[HSE06] ordered Ba1.5Sr0.5ZnAsSb in Pm: mass density = 4.926 g/cc, average distance from each atom to its closest neighbor = 2.748 Å, cell length a = 7.960 Å, b-axis lattice constant = 4.594 Å, c-axis lattice parameter = 9.824 Å, cell angle beta (conventional cell) = 106.1 °
[r2SCAN] Ir4In4AlB (iridium indium aluminum boride) in C2/m: mass density = 12.51 g/cc, average distance from each atom to its closest neighbor = 2.394 Å, cell length a = 6.669 Å, b-axis lattice constant = 8.273 Å, c-axis lattice parameter = 6.676 Å, cell angle beta (conventional cell) = 114.1 °
[PBEsol] Lu-Sc-Ti-Co compound Lu3ScTi2Co6 in Cm: mass density = 9.473 g/cc, average distance from each atom to its closest neighbor = 2.559 Å, cell length a = 8.813 Å, b-axis lattice constant = 6.130 Å, c-axis lattice parameter = 6.970 Å, cell angle beta (conventional cell) = 108.4 °
[PBEsol] Au-Pd-In compound Au3Pd2In in P-6m2: mass density = 15.13 g/cc, average distance from each atom to its closest neighbor = 2.782 Å, cell length a = 2.951 Å, c-axis lattice parameter = 13.37 Å, average of the 12 shortest interatomic distances from the Pd site = 2.862 Å
[r2SCAN] ordered Y2P0.5Sb0.5Bi in P2/m: mass density = 6.666 g/cc, average distance from each atom to its closest neighbor = 3.005 Å, cell length a = 7.508 Å, b-axis lattice constant = 4.317 Å, c-axis lattice parameter = 7.540 Å, cell angle beta (conventional cell) = 109.2 °
[r2SCAN] Pt2CdZn in Pmmm: mass density = 15.06 g/cc, average distance from each atom to its closest neighbor = 2.724 Å, cell length a = 2.919 Å, b-axis lattice constant = 3.586 Å, c-axis lattice parameter = 5.982 Å, average of the 12 shortest interatomic distances from the Cd site = 2.863 Å
[r2SCAN] PB3O6 in C2: mass density = 2.578 g/cc, average distance from each atom to its closest neighbor = 1.389 Å, c-axis lattice parameter = 6.252 Å, cell angle beta (conventional cell) = 106.8 °, average of the 6 shortest interatomic distances from the P site = 2.179 Å
[PBEsol] LiIO3 in Pmn2_1: mass density = 4.149 g/cc, average distance from each atom to its closest neighbor = 1.836 Å, cell length a = 5.715 Å, b-axis lattice constant = 4.933 Å, c-axis lattice parameter = 5.164 Å, average of the 12 shortest interatomic distances from the Li site = 2.935 Å; vs experiment: LiIO3 (α, P63): density 4.488 g/cm³ (single crystal)
[PBEsol] SrGdO4 (strontium gadolinium oxide) in Cm: mass density = 5.812 g/cc, average distance from each atom to its closest neighbor = 1.939 Å, cell length a = 6.788 Å, b-axis lattice constant = 3.897 Å, c-axis lattice parameter = 6.713 Å, cell angle beta (conventional cell) = 96.29 °
[PBEsol] Ti-Rh-Pt-In compound Ti2RhPtIn2 in P-6m2: mass density = 10.40 g/cc, average distance from each atom to its closest neighbor = 2.647 Å, cell length a = 4.599 Å, c-axis lattice parameter = 5.433 Å, average of the 11 shortest interatomic distances from the In site = 2.845 Å
[r2SCAN] ZnTiF6 in Fm-3m, +1.5% biaxial strain in the (001) plane: mass density = 3.160 g/cc, average distance from each atom to its closest neighbor = 1.889 Å, minimum first-shell distance around F = 1.871 Å, maximum distance from F to its first-shell neighbors = 2.057 Å, relative change in the (001) interplanar spacing = -0.617 %
[r2SCAN] ilmenite-type ZnGeO3: mass density = 6.264 g/cc, average distance from each atom to its closest neighbor = 1.896 Å, cell length a = 4.966 Å, c-axis lattice parameter = 13.85 Å, average of the 6 shortest interatomic distances from the Ge site = 1.902 Å; vs experiment: a = 4.957, c = 13.86 Å (ilmenite type, high-pressure phase)
[r2SCAN] Mg-In-Ga compound Mg5InGa in P4/mmm: mass density = 3.234 g/cc, average distance from each atom to its closest neighbor = 2.886 Å, cell length a = 4.554 Å, c-axis lattice parameter = 7.577 Å, average of the 8 shortest interatomic distances from the Ga site = 2.771 Å
[r2SCAN] Li2TiF6 (lithium titanium fluoride) in P-31m: mass density = 3.249 g/cc, average distance from each atom to its closest neighbor = 1.909 Å, cell length a = 4.841 Å, c-axis lattice parameter = 4.425 Å, average of the 6 shortest interatomic distances from the Ti site = 1.884 Å; vs experiment: a = 4.88, c = 4.55 Å (Li2ZrF6 type, high-pressure phase)
[r2SCAN] ordered GaAlSTe1.5Se0.5 in P1: mass density = 4.242 g/cc, average distance from each atom to its closest neighbor = 2.364 Å, cell length a = 6.913 Å, b-axis lattice constant = 6.962 Å, c-axis lattice parameter = 7.038 Å, mean interatomic distance between selenium and its 3 nearest neighbouring atoms = 2.470 Å
[r2SCAN] SrBiS2Cl in C2/m: mass density = 4.478 g/cc, average distance from each atom to its closest neighbor = 2.734 Å, cell length a = 13.98 Å, b-axis lattice constant = 4.111 Å, c-axis lattice parameter = 10.23 Å, cell angle beta (conventional cell) = 91.72 °
[r2SCAN] ordered In0.75Ga0.25Sb in Pm: mass density = 5.567 g/cc, average distance from each atom to its closest neighbor = 2.752 Å, cell length a = 7.497 Å, b-axis lattice constant = 4.545 Å, c-axis lattice parameter = 7.890 Å, cell angle beta (conventional cell) = 90.01 °
[r2SCAN] Hf2V3NbN6 (hafnium vanadium niobium nitride) in P-6m2: mass density = 9.579 g/cc, average distance from each atom to its closest neighbor = 2.137 Å, cell length a = 2.929 Å, c-axis lattice parameter = 16.02 Å, average of the 6 shortest interatomic distances from the V site = 2.103 Å
[r2SCAN] IrCu2 in C2/m: mass density = 14.09 g/cc, average distance from each atom to its closest neighbor = 2.567 Å, cell length a = 8.180 Å, b-axis lattice constant = 3.729 Å, c-axis lattice parameter = 5.172 Å, cell angle beta (conventional cell) = 107.4 °
[HSE06] ordered Cd0.5Hg0.5PbS1.5Se0.5 in Pm: mass density = 6.046 g/cc, average distance from each atom to its closest neighbor = 2.602 Å, cell length a = 6.488 Å, b-axis lattice constant = 4.241 Å, c-axis lattice parameter = 9.010 Å, cell angle beta (conventional cell) = 90.45 °
[r2SCAN] RbMgP in P4/nmm: mass density = 2.917 g/cc, average distance from each atom to its closest neighbor = 2.923 Å, cell length a = 4.492 Å, c-axis lattice parameter = 7.943 Å, average of the 13 shortest interatomic distances from the Rb site = 3.676 Å
[r2SCAN] cubic BaF2 in Fm-3m, -1.6% biaxial strain in the (110) plane: mass density = 5.004 g/cc, average distance from each atom to its closest neighbor = 2.649 Å, minimum first-shell distance around Ba = 2.649 Å, maximum distance from Ba to its first-shell neighbors = 2.679 Å, relative change in the (110) interplanar spacing = 1.497 %; vs experiment: unstrained BaF2 (CaF2 type, Fm-3m): density 4.9 g/cm³ (powder, 300 K, X-ray diffraction)
[rVV10] As2Se3 in Pnma: mass density = 4.982 g/cc, average distance from each atom to its closest neighbor = 2.504 Å, cell length a = 12.15 Å, b-axis lattice constant = 3.818 Å, c-axis lattice parameter = 11.12 Å, average Se-site bond length (first coordination sphere) = 2.578 Å; vs experiment: As2Se3 (amorphous): density 4.63 g/cm³
[r2SCAN] W-Ir-Pt compound W2IrPt in I4/mmm: mass density = 20.83 g/cc, average distance from each atom to its closest neighbor = 2.733 Å, cell length a = 3.865 Å, c-axis lattice parameter = 8.059 Å, average of the 12 shortest interatomic distances from the Pt site = 2.772 Å